Computed values

Crystal	Space group	Case	Method	Result
tetragonal SrCo2P2	I4/mmm	-	r²SCAN	N(E) within ~0.2 eV of E_F 0.531 states/eV per atom; spin polarisation in the vicinity of the Fermi level 30.00 %; maximum local spin moment 0.479 μB
hexagonal LiO	P63/mmc	(11-20) slab, thickness t = 7.9 Å	HSE06@PBE	valence band maximum below the vacuum level 5.92 eV
rock-salt CaSe	Fm-3m	(110) surface, 10.4 Å film	MS2	valence band maximum below the vacuum level 4.39 eV
HfSiC2	-	(11-20) slab, around 10 Å in thickness, indices relative to the ordered structure's axes	vdW-DF-cx	electron affinity 2.74 eV